DFT results

Formula & Space group & System & Method & Remark & Result \\
\hline
(001) FeSi-type PdGa surface & - & 14.6 Å thin film & N12 & - & N(E) within ~0.2 eV of E_F 0.280 states/eV per atom \\
(001) A15 Mo surface & - & 8.1 Å thin film & PBEsol & doubtful & N(E) within ~0.2 eV of E_F 0.895 states/eV per atom \\
Rh6CuAl5 & Cmmm & (010) surface, 6.3 Å film & r2SCAN+D3(BJ)-ATM & - & N(E) within ~0.2 eV of E_F 0.543 states/eV per atom \\
(110) tetragonal VW2Cr3 surface & No. 123 & 4.2 Å thin film & r2SCAN & - & N(E) within ~0.2 eV of E_F 1.458 states/eV per atom \\
(110) tetragonal MgNb2Rh3 surface & No. 123 & 4.1 Å thin film & BEEF-vdW & doubtful & N(E) within ~0.2 eV of E_F 0.912 states/eV per atom \\
orthorhombic RhSn4 & No. 68 & - & HSE06 & - & N(E) within ~0.2 eV of E_F 0.303 states/eV per atom \\
AuCu8 & I4/mmm & (101) surface, 9.9 Å film & r2SCAN & - & N(E) within ~0.2 eV of E_F 0.319 states/eV per atom \\
(100) tetragonal IrNi surface & No. 141 & 7.3 Å thin film & r2SCAN & - & N(E) within ~0.2 eV of E_F 1.403 states/eV per atom \\
tetragonal GaSnBi & No. 107 & - & r2SCAN+SOC & - & N(E) within ~0.2 eV of E_F 0.498 states/eV per atom; mean Fermi speed 10.14 10⁵ m/s \\
tetragonal CaCuPtGe2 & No. 119 & - & OFR2 & - & N(E) within ~0.2 eV of E_F 0.452 states/eV per atom \\
(110) monoclinic Pd7Au3 surface & No. 12 & 7.6 Å thin film & PBEsol & - & N(E) within ~0.2 eV of E_F 1.507 states/eV per atom \\
(110) tetragonal La4PdAg3 surface & No. 123 & 5.3 Å thin film & r2SCAN+rVV10 & - & N(E) within ~0.2 eV of E_F 1.244 states/eV per atom \\
RhNiCuGa & - & (110)-oriented film, approximately 8 Å thick, with Ag on the outermost Cu sites & PBEsol & doubtful & N(E) within ~0.2 eV of E_F 0.720 states/eV per atom \\
Pd4Au5 & I4/mmm & (110) surface, 12.0 Å film & PBEsol & - & N(E) within ~0.2 eV of E_F 0.752 states/eV per atom \\
Sc3IrO & R-3c & - & HSE06 & - & N(E) within ~0.2 eV of E_F 0.714 states/eV per atom \\
(110) tetragonal AuAgIn surface & No. 107 & 7.6 Å thin film & r2SCAN+SOC & - & N(E) within ~0.2 eV of E_F 0.365 states/eV per atom \\
(110) cubic MgTiZn2 surface & No. 225 & 4.5 Å thin film & LDA & - & N(E) within ~0.2 eV of E_F 1.093 states/eV per atom \\
(010) monoclinic HfNb2Sn surface & No. 11 & 5.4 Å thin film & SCAN+rVV10 & - & N(E) within ~0.2 eV of E_F 1.128 states/eV per atom \\
orthorhombic TiV2C2 & No. 71 & - & HSE06 & - & N(E) within ~0.2 eV of E_F 0.284 states/eV per atom \\
rhombohedral LaPd2Ga & No. 166 & - & TM & - & N(E) within ~0.2 eV of E_F 0.552 states/eV per atom; mean Fermi speed 5.146 10⁵ m/s \\
(100) tetragonal Zr6PdIn surface & No. 139 & 8.8 Å thin film & HSE06 & - & N(E) within ~0.2 eV of E_F 0.782 states/eV per atom \\
hexagonal La3Pt2NiSn3 & No. 189 & - & r2SCAN & - & N(E) within ~0.2 eV of E_F 0.347 states/eV per atom \\
FePt2 & I41/amd & (001) surface, 11.5 Å film & r2SCAN & - & N(E) within ~0.2 eV of E_F 0.735 states/eV per atom; largest local spin magnetic moment μ_spin 3.603 μB \\
(001) orthorhombic Ta5NbW6 surface & No. 71 & 13.6 Å thin film & HSE06 & - & N(E) within ~0.2 eV of E_F 0.667 states/eV per atom \\